Relaxed structures from a DFT study of Fe on In's site at the P core of the 30° Shockley partial in InP (F-43m)

They can include metastable forms and reference structures, such as a clean host or a free molecule. Learned potentials proposed many of the starting structures, and made any amorphous part.

The defect in the dipole's cell (FeIn287P288, charge -1, net moment 4 μB), relaxed in r2SCAN with forces of up to 0.10 eV/Å left:
576
Lattice="22.3452 -20.4671 0.9988 21.172 20.4671 -0.9253 0 0 16.707" pbc="T T T"
P 13.007 9.79 -0.406
In 27.559 7.233 -0.257
P 27.532 9.787 -0.257
In 15.437 10.632 -0.275
In 29.921 10.714 -0.341
P 17.895 6.385 -0.228
P 25.151 6.378 -0.196
In 20.315 7.226 -0.192
P 20.287 9.782 -0.206
In 22.703 10.628 -0.202
P 15.47 13.194 -0.248
P 22.707 13.184 -0.161
In 17.896 14.043 -0.171
In 25.12 14.027 -0.198
In 25.221 3.823 -0.136
P 17.968 16.601 -0.076
P 25.139 16.585 -0.112
In 20.394 17.469 -0.055
In 15.849 0.429 0.035
In 22.938 0.414 0.023
P 13.518 -0.5 0.141
In 27.996 -2.979 0.234
In 13.476 -3.071 0.3
P 30.53 -7.228 0.392
P 32.977 -3.74 0.368
Fe 11.17 -6.563 0.494
In 32.95 -6.319 0.484
P 11.233 -4.235 0.502
P 8.902 -7.229 0.622
In 6.364 -3.021 0.742
In 35.418 -2.924 0.849
P 6.401 -0.452 0.875
In 4.071 0.464 0.996
P 42.966 -0.439 1.102
In 40.572 0.427 1.168
P 4.412 3.001 1.247
P 35.621 -0.392 1.28
In 6.868 3.822 1.307
P 6.925 6.382 1.422
In 35.924 3.897 1.518
P 9.989 -0.671 1.634
P 35.964 6.446 1.556
In 9.361 7.204 1.617
P 11.893 2.915 1.72
P 33.521 3.129 1.688
In 31.148 7.305 1.7
P 31.13 9.843 1.723
In 11.796 10.673 1.664
In 14.301 3.821 1.844
P 14.245 6.381 1.763
P 28.766 6.39 1.826
P 16.656 9.786 1.824
In 26.321 10.629 1.832
In 28.828 3.832 1.887
P 21.527 6.376 1.903
In 16.67 7.227 1.851
In 23.94 7.224 1.892
P 23.909 9.78 1.883
In 19.077 10.633 1.881
P 19.097 13.192 1.921
P 26.332 13.183 1.87
In 21.515 14.043 1.936
P 31.264 -0.452 1.977
P 19.183 2.974 1.953
P 26.429 2.97 1.956
In 21.596 3.821 1.967
P 21.572 16.602 2.03
In 23.987 17.463 2
P 24.175 -0.442 2.109
In 12.246 0.399 2.141
In 19.342 0.423 2.133
In 26.575 0.416 2.07
P 16.944 -0.43 2.185
P 19.531 -17.481 2.299
In 21.938 -16.618 2.251
P 22.005 -14.06 2.336
In 24.421 -13.211 2.342
In 21.985 -6.394 2.34
P 21.926 -3.838 2.263
In 17.084 -2.988 2.297
In 24.339 -2.994 2.27
In 33.509 0.664 2.333
In 17.194 -13.184 2.398
P 24.444 -10.652 2.373
P 17.194 -10.633 2.426
In 19.6 -9.791 2.376
In 26.865 -9.809 2.418
P 19.575 -7.236 2.357
P 26.855 -7.249 2.385
In 14.681 -6.412 2.436
P 14.698 -3.849 2.404
P 29.233 -3.839 2.356
In 9.997 -3.164 2.434
In 31.653 -2.949 2.393
In 12.355 -9.739 2.541
P 12.265 -7.196 2.476
In 29.277 -6.396 2.46
P 31.728 -10.686 2.562
P 34.165 -7.218 2.6
In 7.58 -6.457 2.664
In 36.601 -6.397 2.828
P 7.576 -3.899 2.775
In 7.846 0.407 2.801
P 36.661 -3.838 2.92
In 39.109 -3.006 3.018
P 2.979 -0.442 3.102
P 39.372 -0.456 3.238
In 0.592 0.434 3.163
In 36.98 0.38 3.35
P 8.141 2.917 3.379
P 37.097 2.964 3.57
In 10.595 3.721 3.746
P 10.586 6.308 3.728
In 34.765 7.296 3.654
In 32.381 3.993 3.804
P 32.343 6.519 3.792
In 13.002 7.212 3.834
P 13.007 9.787 3.772
In 29.933 10.667 3.823
In 27.56 7.241 3.915
P 27.528 9.794 3.916
In 15.433 10.638 3.902
P 15.458 13.202 3.929
P 15.526 2.968 3.97
P 30.037 2.97 3.962
In 17.953 3.816 4.026
In 25.219 3.824 4.036
P 17.889 6.374 3.951
P 25.154 6.379 3.978
In 20.31 7.223 3.986
P 20.29 9.781 3.97
In 22.707 10.634 3.973
P 22.728 13.194 4.011
In 17.885 14.043 4.011
In 25.145 14.047 3.969
In 30.123 0.391 4.105
P 22.815 2.969 4.063
P 17.947 16.601 4.114
P 25.2 16.611 4.06
In 20.37 17.464 4.127
P 27.733 -0.451 4.197
P 20.58 -0.439 4.207
In 15.656 0.42 4.236
In 22.973 0.417 4.188
P 23.134 -17.474 4.338
In 25.555 -16.615 4.342
In 20.713 -2.993 4.346
In 18.317 -16.624 4.396
P 25.63 -14.056 4.435
In 20.793 -13.207 4.43
P 23.204 -7.243 4.436
In 18.354 -6.396 4.444
P 18.312 -3.84 4.378
P 25.563 -3.847 4.378
In 27.982 -2.993 4.419
P 13.221 -0.441 4.37
P 18.386 -14.062 4.473
In 28.056 -13.213 4.501
P 20.809 -10.647 4.463
P 28.092 -10.649 4.518
In 15.986 -9.789 4.523
In 23.223 -9.801 4.457
P 15.951 -7.24 4.503
In 25.623 -6.403 4.463
P 32.992 -3.728 4.542
In 13.469 -2.999 4.471
P 13.582 -10.627 4.597
In 30.519 -9.796 4.63
P 30.534 -7.223 4.568
In 11.138 -6.379 4.623
In 32.954 -6.311 4.659
P 11.056 -3.78 4.683
P 8.739 -7.252 4.786
In 6.451 -3.012 4.897
In 35.459 -2.966 5.021
P 6.745 -0.446 4.996
In 4.303 0.422 5.135
In 33.596 0.657 5.129
P 42.885 -0.442 5.292
In 40.496 0.431 5.372
P 4.45 2.979 5.413
P 35.843 -0.468 5.484
In 6.89 3.81 5.462
P 6.936 6.375 5.585
In 35.95 3.908 5.674
P 35.97 6.457 5.732
In 9.366 7.205 5.786
In 11.796 10.675 5.839
P 11.842 2.884 5.927
P 33.565 3.107 5.862
P 14.231 6.359 5.945
In 31.141 7.304 5.899
P 31.127 9.844 5.91
In 14.273 3.793 6.032
In 28.815 3.834 6.029
P 28.758 6.392 5.999
In 16.659 7.216 6.026
P 16.652 9.778 5.997
In 26.317 10.62 6.013
P 19.191 2.974 6.127
P 26.418 2.97 6.13
In 21.602 3.82 6.143
P 21.528 6.375 6.078
In 23.941 7.221 6.066
P 23.906 9.776 6.059
In 19.075 10.627 6.055
P 19.101 13.186 6.091
P 26.305 13.174 6.058
In 21.52 14.043 6.104
P 31.472 -0.38 6.18
P 21.58 16.603 6.193
In 23.993 17.474 6.156
P 16.967 -0.439 6.282
P 24.148 -0.447 6.301
In 19.36 0.422 6.268
In 26.538 0.416 6.271
In 21.923 -16.615 6.43
P 21.922 -3.84 6.449
P 19.513 -17.477 6.476
P 21.999 -14.056 6.514
In 24.413 -13.2 6.52
P 24.444 -10.642 6.549
P 19.57 -7.234 6.539
In 21.983 -6.396 6.52
P 14.706 -3.859 6.537
P 29.26 -3.815 6.529
In 17.095 -2.994 6.455
In 24.334 -2.997 6.452
In 17.201 -13.182 6.573
P 17.195 -10.63 6.608
In 19.602 -9.79 6.556
In 26.867 -9.799 6.597
P 26.864 -7.238 6.562
In 14.749 -6.417 6.603
In 29.289 -6.378 6.636
In 31.682 -2.904 6.569
In 12.103 0.394 6.564
P 31.73 -10.686 6.736
In 12.375 -9.817 6.697
P 12.351 -7.272 6.692
P 34.163 -7.217 6.777
In 7.539 -6.457 6.894
In 9.935 -3.115 6.909
In 36.598 -6.4 7.018
P 7.532 -3.909 6.998
P 36.649 -3.842 7.128
In 39.089 -2.99 7.208
P 3.011 -0.429 7.189
In 7.688 0.438 7.23
In 0.615 0.435 7.278
P 39.312 -0.437 7.462
In 36.92 0.462 7.605
P 8.094 2.961 7.582
P 9.936 -0.638 7.744
P 37.096 3.018 7.76
In 34.76 7.288 7.84
In 10.563 3.741 7.944
P 10.577 6.322 7.908
P 13.008 9.791 7.948
In 32.365 3.908 7.953
P 32.351 6.46 7.961
In 12.998 7.217 8.011
In 29.914 10.644 8.013
P 15.555 2.974 8.143
P 29.999 3.001 8.128
P 17.896 6.387 8.126
In 27.552 7.221 8.098
P 20.287 9.783 8.147
P 27.515 9.775 8.097
In 15.437 10.632 8.079
P 15.471 13.194 8.105
In 30.178 0.455 8.21
P 22.812 2.966 8.244
In 17.968 3.834 8.197
In 25.219 3.818 8.218
P 25.144 6.373 8.158
In 20.316 7.227 8.162
In 22.703 10.628 8.151
P 22.705 13.185 8.192
In 17.898 14.044 8.183
In 25.115 14.033 8.156
P 25.135 16.589 8.24
P 27.784 -0.435 8.343
P 17.969 16.602 8.277
In 20.395 17.469 8.299
P 20.534 -0.434 8.394
In 15.857 0.438 8.389
In 22.938 0.412 8.377
P 23.141 -17.475 8.502
In 25.564 -16.617 8.5
In 20.697 -2.987 8.525
P 13.521 -0.484 8.496
In 18.328 -16.613 8.583
P 25.633 -14.058 8.6
In 20.795 -13.202 8.611
P 20.813 -10.644 8.641
In 23.226 -9.798 8.637
P 23.208 -7.24 8.613
In 18.355 -6.392 8.63
In 25.628 -6.397 8.638
P 18.291 -3.833 8.561
P 25.575 -3.84 8.553
In 27.995 -2.98 8.588
P 18.388 -14.053 8.653
In 28.062 -13.225 8.668
P 28.092 -10.658 8.692
In 15.979 -9.792 8.705
P 15.949 -7.236 8.702
P 30.53 -7.228 8.745
P 32.977 -3.739 8.722
In 13.548 -3.043 8.651
P 13.57 -10.625 8.798
In 30.518 -9.802 8.805
In 11.18 -6.573 8.842
In 32.95 -6.319 8.837
P 11.226 -4.055 8.852
P 8.737 -7.283 8.973
In 6.356 -3.012 9.092
In 35.419 -2.923 9.203
P 6.399 -0.446 9.227
In 4.066 0.465 9.349
P 42.967 -0.439 9.455
In 40.572 0.427 9.522
P 35.621 -0.391 9.633
P 4.41 3.002 9.601
In 6.863 3.829 9.661
P 6.924 6.387 9.776
In 35.924 3.897 9.874
P 35.963 6.448 9.918
P 9.979 -0.647 9.988
P 33.521 3.13 10.043
In 9.362 7.205 9.971
In 11.797 10.674 10.018
P 11.893 2.918 10.073
P 14.245 6.382 10.117
In 31.148 7.293 10.058
P 31.13 9.836 10.087
In 14.303 3.823 10.199
In 28.827 3.828 10.242
P 28.763 6.387 10.181
In 16.671 7.228 10.205
In 23.939 7.223 10.247
P 16.656 9.787 10.178
P 23.907 9.779 10.237
In 19.078 10.633 10.235
In 26.319 10.626 10.195
P 26.313 13.182 10.23
P 31.265 -0.452 10.331
P 19.183 2.974 10.307
P 26.428 2.969 10.31
In 21.596 3.821 10.322
P 21.526 6.376 10.257
P 19.099 13.192 10.275
In 21.517 14.043 10.293
In 26.575 0.415 10.424
P 21.572 16.602 10.384
In 23.987 17.464 10.358
P 16.944 -0.43 10.54
P 24.174 -0.443 10.463
In 12.245 0.403 10.501
In 19.343 0.423 10.488
In 21.937 -16.618 10.604
P 21.925 -3.838 10.618
In 24.338 -2.995 10.624
P 19.53 -17.48 10.652
P 22.005 -14.06 10.689
In 24.421 -13.211 10.696
P 24.443 -10.652 10.726
In 19.602 -9.791 10.732
P 19.572 -7.236 10.719
P 26.854 -7.249 10.739
In 21.985 -6.394 10.696
P 29.233 -3.839 10.71
In 17.094 -2.986 10.656
In 31.653 -2.949 10.746
In 33.509 0.664 10.687
In 17.194 -13.186 10.753
P 17.195 -10.633 10.784
In 26.864 -9.809 10.771
In 14.742 -6.411 10.809
In 29.277 -6.396 10.813
P 14.704 -3.851 10.768
In 9.971 -3.115 10.845
P 31.729 -10.685 10.915
In 12.376 -9.813 10.924
P 12.348 -7.267 10.976
P 34.166 -7.217 10.953
In 7.547 -6.442 11.081
P 7.563 -3.888 11.131
In 36.601 -6.397 11.181
In 7.833 0.421 11.159
P 36.661 -3.837 11.273
In 39.109 -3.005 11.372
P 2.98 -0.441 11.457
In 0.592 0.434 11.517
P 39.372 -0.456 11.591
In 36.981 0.38 11.704
P 8.139 2.925 11.732
P 37.098 2.964 11.925
In 34.767 7.292 12.026
In 10.596 3.721 12.103
P 10.586 6.307 12.082
P 13.007 9.787 12.126
In 32.381 3.992 12.16
P 32.342 6.518 12.151
In 13.002 7.212 12.188
In 29.933 10.666 12.196
P 15.526 2.967 12.324
P 30.036 2.969 12.317
P 17.889 6.374 12.305
P 25.153 6.379 12.332
In 20.31 7.222 12.341
In 27.56 7.241 12.272
P 20.29 9.781 12.324
P 27.528 9.794 12.274
In 15.433 10.638 12.256
In 22.707 10.634 12.33
P 15.459 13.202 12.283
In 25.146 14.047 12.342
P 22.815 2.969 12.417
In 17.952 3.815 12.381
In 25.218 3.823 12.391
P 22.728 13.194 12.37
In 17.886 14.043 12.365
P 25.2 16.611 12.417
In 22.973 0.417 12.542
In 30.123 0.391 12.459
P 17.948 16.601 12.467
In 20.371 17.464 12.482
P 27.733 -0.451 12.55
P 20.58 -0.44 12.562
In 15.655 0.419 12.593
P 23.133 -17.474 12.691
In 25.555 -16.614 12.697
P 18.312 -3.841 12.739
P 25.563 -3.847 12.732
In 20.712 -2.993 12.702
P 13.22 -0.443 12.725
In 18.317 -16.624 12.75
P 18.386 -14.062 12.828
P 25.63 -14.056 12.789
In 20.793 -13.207 12.784
P 20.809 -10.647 12.818
In 23.223 -9.801 12.812
P 23.204 -7.243 12.791
In 18.354 -6.397 12.812
In 25.624 -6.403 12.816
In 13.469 -3.001 12.843
In 27.982 -2.994 12.772
In 28.056 -13.213 12.857
P 28.092 -10.649 12.872
In 15.986 -9.791 12.884
P 15.951 -7.241 12.893
P 30.534 -7.223 12.921
P 32.992 -3.728 12.896
P 13.586 -10.634 12.995
In 30.519 -9.796 12.983
In 32.954 -6.311 13.012
In 11.143 -6.384 13.087
P 11.057 -3.783 13.053
P 8.739 -7.253 13.16
In 6.452 -3.01 13.27
In 35.459 -2.966 13.374
P 6.745 -0.446 13.352
In 4.303 0.422 13.493
In 33.596 0.657 13.484
P 42.886 -0.443 13.646
In 40.496 0.43 13.726
P 35.843 -0.469 13.837
P 4.449 2.979 13.767
In 6.89 3.807 13.822
P 6.936 6.373 13.94
In 35.951 3.905 14.031
P 35.973 6.452 14.097
In 9.366 7.204 14.14
P 33.565 3.106 14.217
In 11.796 10.675 14.193
P 11.841 2.877 14.281
P 14.23 6.357 14.299
In 31.142 7.316 14.257
P 31.13 9.849 14.275
In 14.271 3.789 14.387
In 28.816 3.837 14.384
P 21.529 6.375 14.432
P 28.761 6.394 14.354
In 16.658 7.215 14.38
In 23.942 7.221 14.421
P 16.651 9.777 14.351
P 23.906 9.776 14.414
In 19.074 10.626 14.409
In 26.318 10.622 14.375
P 19.099 13.186 14.446
P 26.324 13.174 14.418
P 31.472 -0.381 14.534
P 19.19 2.973 14.481
P 26.419 2.97 14.484
In 21.602 3.82 14.497
In 21.518 14.042 14.461
P 21.58 16.602 14.548
In 23.994 17.472 14.514
P 16.965 -0.442 14.636
In 19.357 0.421 14.623
In 26.538 0.417 14.625
P 24.148 -0.446 14.655
P 19.513 -17.478 14.829
In 21.924 -16.615 14.784
P 21.922 -3.84 14.804
In 17.082 -2.999 14.814
In 24.334 -2.997 14.806
P 22 -14.057 14.867
In 17.202 -13.181 14.929
In 24.414 -13.2 14.874
P 24.445 -10.642 14.903
In 19.601 -9.791 14.912
P 19.573 -7.235 14.9
P 26.865 -7.238 14.916
In 21.984 -6.396 14.876
P 14.697 -3.862 14.904
P 29.26 -3.815 14.883
In 31.682 -2.904 14.922
In 12.1 0.387 14.925
P 17.195 -10.629 14.968
In 26.868 -9.799 14.951
In 14.683 -6.425 14.976
In 29.289 -6.378 14.99
P 31.73 -10.687 15.089
In 12.359 -9.74 15.071
P 34.162 -7.217 15.13
P 12.274 -7.207 15.204
In 7.576 -6.475 15.314
In 9.96 -3.169 15.32
In 36.597 -6.4 15.371
P 7.538 -3.918 15.356
P 36.649 -3.843 15.481
P 3.011 -0.43 15.545
In 39.089 -2.991 15.562
In 0.616 0.435 15.633
In 7.701 0.422 15.588
P 39.313 -0.439 15.816
P 8.098 2.95 15.936
In 36.921 0.459 15.959
P 9.944 -0.669 16.102
P 37.099 3.013 16.115
In 34.755 7.305 16.194
In 10.565 3.739 16.297
In 32.365 3.912 16.306
P 10.577 6.32 16.261
P 32.352 6.462 16.315
In 12.998 7.216 16.364
P 15.553 2.968 16.496
P 30 3.002 16.482
In 30.178 0.456 16.563
P 22.814 2.968 16.597
In 17.965 3.832 16.551
P 20.534 -0.433 16.747
P 27.785 -0.435 16.696
P 23.141 -17.475 16.856
In 18.329 -16.614 16.936
In 25.565 -16.617 16.854
P 18.29 -3.834 16.915
P 25.576 -3.839 16.906
In 20.694 -2.987 16.878
P 18.39 -14.055 17.007
P 25.633 -14.059 16.954
In 20.797 -13.203 16.964
In 28.063 -13.226 17.023
P 28.093 -10.659 17.046
P 20.815 -10.645 16.994
In 23.227 -9.798 16.99
P 23.212 -7.24 16.967
In 18.34 -6.393 16.983
In 25.63 -6.396 16.992
In 15.967 -9.782 17.06
P 15.936 -7.23 17.056
P 13.561 -10.613 17.15
In 30.518 -9.802 17.158
